DFT results

HSE06 predicts that the (001) surface plane of orthorhombic iridium gallium oxide (IrGa2O6) (Pnnm, No. 58) (12.5 Å film) has a density of states within about 0.2 eV of the Fermi level of 0.149 states/eV per atom.
HSE06 predicts that Rh2In5 (C2/m) has a density of states within about 0.2 eV of the Fermi level of 0.235 states/eV per atom.
LDA gives the (10-10) surface plane of hexagonal Nb-Co-Sn compound Nb2Co3Sn (P6_3/mmc, No. 194) (4.3 Å film) a density of states within about 0.2 eV of the Fermi level of 1.660 states/eV per atom and a largest spin moment on one atom of 0.858 μB.
r2SCAN+SOC gives the (110) surface plane of cubic Li-Mg-In compound Li2MgIn (Fm-3m, No. 225) (7.0 Å film) a density of states within about 0.2 eV of the Fermi level of 0.426 states/eV per atom.
optB88-vdW gives the (11-20) surface plane of hexagonal cobalt nickel indium antimonide (CoNi2InSb) (P-6m2, No. 187) (4.1 Å film) a density of states within about 0.2 eV of the Fermi level of 1.211 states/eV per atom.
HSE06 predicts that Sc6RuGe2 (P-62m) has a density of states within about 0.2 eV of the Fermi level of 0.582 states/eV per atom.
SCAN+rVV10 predicts that a (001)-oriented slab of Sr-Pd-Bi compound SrPd5Bi2 (about 12 Å thick (on the ordered crystal's own axes)) has a density of states within about 0.2 eV of the Fermi level of 0.654 states/eV per atom.
LDA gives the (110) surface plane of cubic Cr-Ir-Ga compound CrIrGa2 (Fm-3m, No. 225) (6.4 Å film) a density of states within about 0.2 eV of the Fermi level of 0.562 states/eV per atom, a spin polarisation near the Fermi level of 5.74 % and a largest spin moment on one atom of 3.139 μB.
mBEEF predicts that the (110) surface plane of cubic Zr-Ti-Mo-Pd compound ZrTiMoPd (F-43m, No. 216) (4.5 Å film) has a density of states within about 0.2 eV of the Fermi level of 0.748 states/eV per atom.
HSE12s predicts that the (001) surface plane of orthorhombic Ba-Mg-Ag compound BaMgAg (Pnma, No. 62) (17.9 Å film) (remark: doubtful) has a density of states within about 0.2 eV of the Fermi level of 0.651 states/eV per atom.
HSE06 predicts that hexagonal Mg-Rh compound Mg2Rh (P-62m, No. 189) has a density of states within about 0.2 eV of the Fermi level of 0.267 states/eV per atom.
HSE06 gives tetragonal Ti-Nb-Zn compound Ti2NbZn (I4/mmm, No. 139) a density of states within about 0.2 eV of the Fermi level of 0.777 states/eV per atom and a mean Fermi velocity of 3.579 10⁵ m/s.
r2SCAN+SOC gives the (11-20) surface of Ti2RhC (R-3m) (5.9 Å film) a density of states within about 0.2 eV of the Fermi level of 0.544 states/eV per atom.
PBEsol predicts that the (110) surface of Sc2HfPd3Ge3 (Amm2) (5.5 Å film) has a density of states within about 0.2 eV of the Fermi level of 0.716 states/eV per atom.
HSE06 gives the (11-20) surface of Sr2CuGa (R3m) (4.3 Å film) a density of states within about 0.2 eV of the Fermi level of 0.836 states/eV per atom.
PBEsol predicts that Cd4SnS5 (I4/mmm) has a density of states within about 0.2 eV of the Fermi level of 0.128 states/eV per atom, a shear modulus (Hill average) of 33.22 GPa, a Young's modulus (Hill average) of 87.10 GPa, an elastic constant C11 of 113.2 GPa, an elastic constant C12 of 66.45 GPa and an elastic constant C13 of 47.87 GPa.
HSE06 predicts that the (10-11) surface of Zr5C4 (R-3m) (8.6 Å film) has a density of states within about 0.2 eV of the Fermi level of 0.376 states/eV per atom.
MS0 gives the (100) surface plane of orthorhombic vanadium tungsten molybdenum germanide (VWMoGe6) (Fmm2, No. 42) (4.6 Å film) a density of states within about 0.2 eV of the Fermi level of 0.647 states/eV per atom.
PBEsol gives the (100) surface plane of orthorhombic Ru-Ir compound Ru3Ir (Imm2, No. 44) (5.4 Å film) a density of states within about 0.2 eV of the Fermi level of 1.439 states/eV per atom.
r2SCAN+rVV10 predicts that the (11-20) surface of PdNiIn3 (P-3m1) (8.9 Å film) has a density of states within about 0.2 eV of the Fermi level of 0.410 states/eV per atom.
r2SCAN+SOC gives the (10-10) surface of Hf2GaN (P63/mmc) (13.8 Å film) a density of states within about 0.2 eV of the Fermi level of 0.475 states/eV per atom.
r²SCAN gives the (10-11) surface plane of rhombohedral Rh-Pt compound RhPt4 (R-3m, No. 166) (9.5 Å film) a density of states within about 0.2 eV of the Fermi level of 1.745 states/eV per atom.
HSE06 predicts that orthorhombic V-Cu compound V3Cu (Cmmm, No. 65) has a density of states within about 0.2 eV of the Fermi level of 0.654 states/eV per atom and a mean Fermi velocity of 4.533 10⁵ m/s.
MGGAC gives the (110) surface plane of tetragonal Ti-Ir-Rh compound Ti4IrRh (P4/mmm, No. 123) (8.6 Å film) a density of states within about 0.2 eV of the Fermi level of 0.900 states/eV per atom.
SG4 gives the (10-10) surface plane of rhombohedral La-Au-Ag-Ga compound La4AuAg2Ga (R-3m, No. 166) (4.6 Å film) (remark: doubtful) a density of states within about 0.2 eV of the Fermi level of 1.298 states/eV per atom.
PBEsol predicts that the (100) surface plane of tetragonal scandium ruthenium cobalt phosphide (ScRuCoP2) (I-4m2, No. 119) (7.6 Å film) has a density of states within about 0.2 eV of the Fermi level of 0.625 states/eV per atom.
r²SCAN gives the (11-20) surface plane of rhombohedral potassium titanium sulfide (KTiS2) (R3m, No. 160) (3.5 Å film) (remark: doubtful: the cell's symmetry or starting geometry may have kept it from a lower structure) a density of states within about 0.2 eV of the Fermi level of 1.272 states/eV per atom.
HSE06 predicts that the (10-10) surface plane of trigonal hafnium niobium carbide (HfNb2C3) (P-3m1, No. 164) (8.3 Å film) has a density of states within about 0.2 eV of the Fermi level of 0.268 states/eV per atom.
HSE06 predicts that the (100) surface of MgGa2Al2 (I4/mmm) (4.1 Å film) (remark: doubtful) has a density of states within about 0.2 eV of the Fermi level of 0.296 states/eV per atom.
PBEsol gives the (010) surface plane of monoclinic yttrium gold germanide (Y3Au2Ge4) (C2/m, No. 12) (8.7 Å film) a density of states within about 0.2 eV of the Fermi level of 0.436 states/eV per atom.
HSE06 gives NbPt (Pmma) a density of states within about 0.2 eV of the Fermi level of 0.647 states/eV per atom and a mean Fermi velocity of 5.289 10⁵ m/s.
r2SCAN-L gives the (001) surface plane of tetragonal niobium nickel germanide (NbNiGe) (I4/mmm, No. 139) (12.9 Å film) a density of states within about 0.2 eV of the Fermi level of 0.817 states/eV per atom.